First-principles data

Formula	System	Method	Remark	C_Q(¹¹⁵In) [MHz]
amorphous InGaZnO4 (cooled at 3 K/ps)	In atom (bonded to 5 O; 2.57 Å from the defect) at interstitial H (charge -1; as a hydroxyl; nearest metals In at 2.5 Å, Zn at 2.6 Å, In at 2.6 Å, Ga at 2.8 Å and Zn at 2.8 Å)	HSE06 on r2SCAN geometries	such values missed their lab check, which had only other elements; a learned potential made the glass; it may ionize in a larger cell; metals trap two of the electrons, and in HSE06 such forms are almost never as stable as charge +1	90